carbon dioxide (space group P42/mnm, No. 136), at a pressure of 0.5 GPa by rVV10 -> mean electron mass 0.72 m_e